First-principles data

| crystal | symmetry | case | method | remark | result |
|---|---|---|---|---|---|
| a free-standing (010) film of 6 cation layers cut from antipolar orthorhombic (Pbca) ZrO2 | - | indexed on a 10.1 × 5.3 × 5.1 Å cell, with 5 H2O taken up on each face per 51 Å² cell | LDA on r2SCAN+rVV10 geometries | not checked against measurements | energy relative to the bulk monoclinic (P21/c) phase and free H2O at 0 K -161.3 meV per cation; energy of the crystal that it was cut from relative to the bulk monoclinic (P21/c) phase 26.4 meV per cation |
| clean Mo(110) | - | Mo(CO)6 adsorbed on a full inhibitor layer of bis(dimethylamino)dimethylsilane (bound by SiMe2(NMe2)2 → SiC6H17N2* + ½ H2; 2.0 per nm²), 1.54 nm² surface unit cell | r2SCAN+rVV10 | - | shortest distance from the molecule's O to an inhibitor's H 2.56 Å; height of the precursor's Mo above the undisturbed layer's top heavy atom 2.1 Å; net Bader charge of the adsorbed molecule -0.20 e |
| gas-phase dissociative ionization e⁻ + SiPhCl3 → SiPhCl2 + Cl⁺ + 2 e⁻ | - | - | ωB97M-V//ωB97X-D3(BJ) | not checked against measurements | thermochemical threshold energy at 0 K 17.81 eV |
| indium gallium zinc oxide | P2/m | pair made of Al incorporated on the Zn sublattice and the Zn vacancy, Ga and Zn ordered in rows, charge 0, spin 1/2, about C1 symmetry, nucleus: O with 1 Ga at 1.90 Å and 1 Zn at 2.00 Å, with the most spin | DD-PBE0 on HSE06 geometries | this charge is never the stable one | isotropic ¹⁷O hyperfine coupling a -45.4 MHz; axial ¹⁷O hyperfine coupling b (A∥ = a + 2b) -126 MHz; quadrupole coupling eQVzz/h of ¹⁷O -13.5 MHz; net spin on the atom (in its Voronoi cell) 0.838 electrons |
| gas-phase dissociative electron attachment e⁻ + SnH2(OMe)2 → SnH2(OMe) + OCH3⁻ | - | - | CCSD(T)//ωB97X-D3(BJ) | not checked against measurements | thermochemical threshold energy at 0 K 1.93 eV |
| CH₂NH₂ adsorbed at the Ni-terminated (100) face of δ-Ni₂Si, with axes b < a < c | - | - | optB88-vdW//rev-vdW-DF2 | the same calculation in rev-vdW-DF2 missed its lab check | formation energy (against CH4(g), NH3(g) and H2(g)) 0.44 eV |
| Rh | Fm-3m | A step (close-packed, with a square microfacet) on the (111) surface, unreconstructed, one layer high, from the vicinal (335) surface with terraces 8.5 Å wide | r2SCAN+rVV10 on rescaled PBEsol geometries | this method missed its lab check | step formation energy per period 559 meV; step formation energy per length 208.3 meV/Å |
| titanium disilicide | Fddd | Ag incorporated on the Ti sublattice | r2SCAN | not checked against measurements | solution energy (against bulk Ag and bulk Ti) 3.72 eV |
| amorphous mixed oxide of indium, gallium and zinc in the atomic proportions 3:1:2 | - | O atom (bonded to 3 In and 1 Zn at 2.01 to 2.23 Å), quenched, defect-free, sample ID 4 | r2SCAN | such values missed their lab check; a learned potential made the glass | quadrupole coupling C_Q of ¹⁷O -1.68 MHz; field-gradient asymmetry η 0.48 |
| solid Zr(C4H9Se)2(C5H5)2 (C4H9Se has SMILES CC(C)(C)[Se-]) | - | molecular crystal, space group P41212, 4 formula units per primitive cell | rev-vdW-DF2 | - | density 1.700 g/cm³; lattice constant a 10.004 Å; lattice constant c 19.270 Å; lowest optical phonon wavenumber at Γ 15 cm-1 |
| clean Si(100)-p(2×2) surface with buckled dimers | - | etch step ClF3(g) → ClF (near the surface, with no covalent bond to it) + 2 F (each on 1 Si) (ClF3 breaking its Cl-F bond), 1.18 nm² supercell | RPBE//r2SCAN+rVV10 | not checked against measurements | reaction energy (from the separated reactants to the product) -7.10 eV |
| polar Pca2₁ Hf₀.₅Zr₀.₅O₂ containing Ba on 3.12% of cation sites together with compensating O-site vacancies on 1.56% of O sites | - | (001) film with ε_xx = ε_yy = +2% in the film plane, one quasirandom Zr₁₆Hf₁₅BaO₆₃ supercell, monodomain, index 1 for the long axis, index 3 for the polarization direction relative to fluorite | r2SCAN+rVV10 | not checked against measurements | elastic constant C44 83 GPa; elastic constant C55 66 GPa; elastic constant C66 97 GPa |
| clean Si0.25Ge0.75(001)-2×1 | - | band of the rock of SiH3 bonded to Si (mixed with the motion of the slab's own bonds; 2 modes per cell) at the reacting site after the step SiH4(g) → SiH3* + H* (at the two atoms of one dimer (bare Si and bare Si)), 2.5 nm² supercell | rev-vdW-DF2 | not checked against measurements; the product may have lower forms | infrared intensity (per cell, field normal to the surface) 1.2 km/mol |
| Ge:In (Fd-3m, [In] = 8.1×10²⁰ cm⁻³, 1.85% of Ge sites) | - | regularly spaced neutral dopants, constrained to the pristine r2SCAN cell, no SO coupling, CBM assigned to the L point | TASK on r2SCAN geometries | the same calculation in HSE06 missed its lab check | rise of the absorption edge (undoped host with as many holes in jellium) 0.745 eV; optical effective mass (undoped host with as many holes in jellium) 0.275 m_e; unscreened plasma energy (undoped host with as many holes in jellium) 2.02 eV |
| calcium monosilicide | Cmcm | migration of a lattice Ca atom into a neighboring V_Ca site, 3.9 Å hop along (0, 0, -1) in fractional coordinates | LAK + a wind-force scattering model | the same calculation in r2SCAN missed its lab check; the calculated sign isn't robust | electron-wind coefficient K, the wind's effective charge times the resistivity (negative if pushed along the electron flow) (current along the jump) -10 μΩ cm |
| 3C-carborundum | F-43m | Al incorporated on the C sublattice, q = +1, 2S = 2, no scattering by free electrons or holes | r2SCAN + T-matrix and Boltzmann transport | this method missed its lab check on dopants that give free carriers; the defect's scattering is probably a little low; leaves out scattering by the defect's spin or reorientation; may not be converged in the phonon mesh; rough, as its electronic state depends on the k-points | lattice thermal conductivity at 300 K (1e17 defects/cm³) 501 W/(m K); lattice thermal conductivity at 300 K (1e18 defects/cm³) 470 W/(m K); lattice thermal conductivity at 300 K (1e19 defects/cm³) 357 W/(m K); lattice thermal conductivity at 300 K (1e20 defects/cm³) 187 W/(m K) |
| low quartz (silicon(IV) oxide) | - | pair made of F incorporated on the O sublattice and a F interstitial defect, charge -1, spin 1/2, about C1 symmetry, nucleus: F with 1 Si at 1.67 Å, part of the defect, 2.8 Å from the atom with the most spin | PBEsol on HSE06 geometries | this charge is never the stable one; in a test radical the isotropic part was over 25% off the all-electron value | isotropic ¹⁹F hyperfine coupling a 205 MHz; axial ¹⁹F hyperfine coupling b (A∥ = a + 2b) 69.2 MHz |
| ligand redistribution Pt(CH₃)₂(CO)₂(g) + SiH₂Cl₂(g) → Pt(CH₃)Cl(CO)₂(g) + SiH₂ClCH₃(g) | - | - | CCSD(T)//ωB97X-D3(BJ) | not checked against measurements | reaction enthalpy at 298 K -9.9 kJ/mol |
| fluorinated bixbyite In2O3(111), with 3.4 F per nm² | - | ligand transfer F* + SOCl2 → Cl* + SOFCl, which hands Cl to a top In atom (originally bonded to 3 O and 3 F), 1.78 nm² cell | transition-state theory on HSE06-D3(BJ)//r2SCAN+rVV10 | r2SCAN+rVV10 missed its lab check on barriers; a higher saddle may lie on the way; the barrier may be largely the molecule's release from another site; the products lie above the transition state | log10 of the rate of crossing the barrier in s⁻¹ (from the gas at 1 Torr, per free site, 150 °C) -5.3; log10 of the rate of crossing the barrier in s⁻¹ (from the gas at 1 Torr, per free site, 250 °C) -4.2; log10 of the rate of crossing the barrier in s⁻¹ (from the gas at 1 Torr, per free site, 350 °C) -3.5; log10 of the rate constant of crossing the barrier in s⁻¹ (from the adsorbed state, 150 °C) -3.7; log10 of the rate constant of crossing the barrier in s⁻¹ (from the adsorbed state, 250 °C) -0.6; log10 of the rate constant of crossing the barrier in s⁻¹ (from the adsorbed state, 350 °C) 1.5 |
| gas-phase dissociative electron attachment e⁻ + SiH3(nBu) → SiH2(nBu) + H⁻ | - | - | ωB97M-V//ωB97X-D3(BJ) | not checked against measurements | thermochemical threshold energy at 0 K 3.21 eV |
| isolated neutral Ne–Sb atom pair | - | energy: CM frame, scattering: classical, potential: repulsive part, state: lowest found | scalar-relativistic LDA | not checked against measurements | momentum-transfer cross section (at 100 eV) 3.42 Å²; momentum-transfer cross section (at 300 eV) 2.07 Å²; momentum-transfer cross section (at 1000 eV) 1.01 Å²; momentum-transfer cross section (at 3000 eV) 0.476 Å² |
| sinoite (disilicon dinitride oxide) | - | Cr incorporated on the Si sublattice | HSE06 | less sure for a partly filled d or f shell; a charge may not be stable; the carriers may be the host's own; the host's gap may be too narrow; this method missed its lab check | transition level above valence band (-2/-4) 6.39 eV; transition level below conduction band (-2/-4) 0.20 eV |
| near-interface Ga vacancy with added H in an amorphous Al₂O₃/amorphous InGaZnO₄ stack | - | a-InGaZnO₄ side of interface 1, d = 2.2 Å | HSE06 | one site in one model; the passivant doesn't stay bonded at the defect; its depth differs with its charge; this method missed its lab check | isotropic O-17 hyperfine coupling of the atom with the most spin (charge state +2) -40.6 MHz |
| clean Ru(0001) | - | reaction Hf(NO3)4 → HfN4O12* (with its ring open) at a full inhibitor layer of butanethiol (bound by BuSH → C4H9S* + ½ H2; 5.7 per nm²), less one molecule per cell,, surface cell area 1.57 nm², p = 10 Pa | transition-state theory on rev-vdW-DF2//r2SCAN+rVV10 | not checked against measurements; from a constrained structure, not a true saddle; the inhibitors move aside, over an unknown barrier; the top may be a constrained point on the way into the layer; with estimated vibrations | log10 of the reverse rate constant in s⁻¹ (250 °C) 2.3; log10 of the reaction probability per collision (250 °C) -2.2 |